Computed values

When YScGa in P-62m is calculated with r2SCAN, the volume-specific absorption cross-section σ_abs/V of a small sphere in H₂O (400–700 nm) is 21 μm²/μm³ and the volume-specific absorption cross-section σ_abs/V of a small sphere in H₂O (700–1350 nm) is 5.4 μm²/μm³.

We ran r2SCAN on AlTi4Zn3 in Pmmm, orthorhombic and found that its mean Ti Bader volume is 12.4 Å3, its mean Zn Bader volume is 18.9 Å3 and its mean Al Bader volume is 18.2 Å3.

When Hf2Ni9Te in P4/mmm, tetragonal is calculated with r2SCAN, the calculated E_gap with SO coupling is 0.00 eV.

When Cs2AgRuCl6 in Fm-3m is calculated with r²SCAN+rVV10, the principal component of the electric field gradient at the cesium site is 0.69 ×10²¹ V/m², the electric field gradient asymmetry η at the cesium nucleus is 0.00, the abs(CQ) for Cs is 0.057 MHz, the highest ν_NQR(Cs) is 0.012 MHz, the principal component of the electric field gradient at the silver site is 0.191 ×10²¹ V/m² and the electric field gradient asymmetry η at the silver nucleus is 0.00.

When KHg in P-1 is calculated with r2SCAN, the interband ε2 at 0.5 eV is 56, the interband ε2 at 0.75 eV is 29, the interband ε2 at 1 eV is 17, the interband ε2 at 1.25 eV is 12, the interband ε2 at 1.5 eV is 7.4 and the interband ε2 at 2 eV is 2.5.

We ran r2SCAN on Ag6CaMg5 in Immm, orthorhombic and found that its interband ε2 at 0.5 eV is 110, its interband ε2 at 0.75 eV is 56, its interband ε2 at 1 eV is 33, its interband ε2 at 1.25 eV is 28, its interband ε2 at 1.5 eV is 22 and its interband ε2 at 2 eV is 8.7.

When AuBa6IrPt2 in R3, rhombohedral is calculated with r2SCAN, the net spin magnetisation including spin-orbit coupling is 0.47 μB per formula unit.

We ran r2SCAN on Ag2BaF8Zn in P-1, triclinic and found that its cell volume per atom is 15.2 Å^3/atom.

When AlMnNiPd in F-43m, cubic is calculated with r2SCAN, the manganese 3d density of states at the Fermi energy per eV per manganese atom is 0.28, the nickel 3d density of states at the Fermi energy per eV per nickel atom is 0.81, the palladium 4d density of states at the Fermi energy per eV per palladium atom is 0.30 and the aluminum 3p density of states at the Fermi energy per eV per aluminum atom is 0.44.

When In2RhY in Cmcm, orthorhombic is calculated with r2SCAN, the bare Drude plasma energy is 4.42 eV, the lowest bare plasma energy over all polarisations is 4.27 eV, the energy of the lowest plasmon mode is 12.69 eV, the −Re(ε)/Im(ε) at a wavelength of 633 nm is 0.03, the solar absorptivity of the opaque material is 43 % and the visible light transmission (VLT) through a 10 nm film is 29 %.

We ran r2SCAN on CaEu2O6Ta in P21/c, monoclinic and found that its calcium 3d density of states at the Fermi energy per eV per calcium atom is 0.011, its europium 5d density of states at the Fermi energy per eV per europium atom is 0.018, its europium 4f density of states at the Fermi energy per eV per europium atom is 4.97, its tantalum 5d density of states at the Fermi energy per eV per tantalum atom is 0.021 and its oxygen 2p density of states at the Fermi energy per eV per oxygen atom is 0.051.

We ran r2SCAN on Mg2MoPd9 in P4/mmm, tetragonal and found that its principal component of the electric field gradient at the magnesium site is 0.17 ×10²¹ V/m², its electric field gradient asymmetry η at the magnesium nucleus is 0.00, its abs(CQ) for Mg is 0.817 MHz, its highest ν_NQR(Mg) is 0.245 MHz, its principal component of the electric field gradient at the molybdenum site is 1.43 ×10²¹ V/m² and its electric field gradient asymmetry η at the molybdenum nucleus is 0.00.

We ran r²SCAN+rVV10 on S2Se2Te3Y4 in C2/m, monoclinic and found that its centroid of the occupied Se 4p PDOS (E_VBM = 0) is -1.95 eV, its S 3p orbital occupancy per atom is 4.8 and its centroid of the occupied S 3p PDOS (E_VBM = 0) is -2.31 eV.

We ran r2SCAN on NbRhIr4 in Cmmm and found that its stiffness matrix element C44 is 242 GPa, its stiffness matrix element C55 is 240 GPa and its stiffness matrix element C66 is 223 GPa.

When B2Ba2Fe2MgO18P4 in P1, triclinic is calculated with r²SCAN+U, the average Bader charge of Ba is 1.69 e, the average Bader charge of Mg is 1.78 e, the average Bader charge of Fe is 1.50 e, the average Bader charge of B is 2.45 e, the average Bader charge of P is 3.88 e and the average Bader charge of O is -1.59 e.

We ran r²SCAN shifted to the HSE06 gap on 6-MnP4 and found that its 589 nm refractive index along an indicatrix axis inclined at 23° to a is 4.13, its index of refraction at 45° to the b-axis for a wavelength of 589 nm is 4.27 and its principal index of refraction at λ = 589 nm with vibration direction 20° from c is 4.50.

We ran r2SCAN on AgF4Y in Pnma, orthorhombic and found that its Ag 4d orbital occupancy per atom is 10, its centroid of the occupied Ag 4d PDOS (E_VBM = 0) is -0.65 eV, its Y 4d orbital occupancy per atom is 0.9, its centroid of the occupied Y 4d PDOS (E_VBM = 0) is -4.89 eV, its F 2p orbital occupancy per atom is 5.6 and its centroid of the occupied F 2p PDOS (E_VBM = 0) is -4.00 eV.

We ran r2SCAN on Al5As2PSe3 in Pmm2, orthorhombic and found that its hole mass along the a-axis is 0.39 m0 and its hole effective mass along [001] is 4.4 m0.

When AlCuPdPt in Pmmm, orthorhombic is calculated with r2SCAN, the principal component of the electric field gradient at the palladium site is -8.41 ×10²¹ V/m², the electric field gradient asymmetry η at the palladium nucleus is 0.57, the abs(CQ) for Pd is 134 MHz, the highest ν_NQR(Pd) is 38.1 MHz, the principal component of the electric field gradient at the copper site is -3.11 ×10²¹ V/m² and the electric field gradient asymmetry η at the copper nucleus is 0.24.

When BiC2SZr4 in P-6m2, hexagonal is calculated with r2SCAN, the real relative permittivity (n² − k²) at 633 nm is -2.1 and the imaginary permittivity ε″ at 633 nm is 17.

We ran r²SCAN+rVV10 on Na3ScSb2Se6 in C2/m and found that its mean Na Bader volume is 9.6 Å3, its mean Sc Bader volume is 11.1 Å3, its mean Sb Bader volume is 21.5 Å3 and its mean Se Bader volume is 35.2 Å3.

We ran r2SCAN on Na2MoO2F4 in P21/c and found that its shear modulus G is 13.8 GPa, its E-modulus is 35.5 GPa, its Poisson's ratio ν is 0.28, its mass per unit volume is 3.27 g/cm^3, its bulk modulus B is 26.3 GPa and its AU is 2.2.

When Ga3PdZr2 in P63/mmc, hexagonal is calculated with r2SCAN, the Zr 4d orbital occupancy per atom is 3.1, the occupied Zr 4d band center relative to the Fermi level is -1.84 eV, the Pd 4d orbital occupancy per atom is 9.2, the occupied Pd 4d band center relative to the Fermi level is -3.74 eV, the Ga 4s orbital occupancy per atom is 1.0 and the occupied Ga 4s band center relative to the Fermi level is -7.19 eV.

When Fe3PdPt6 in P21/m is calculated with r2SCAN, the magnetisation μ0M is 0.97 T and the DOS spin polarization at EF is -47 %.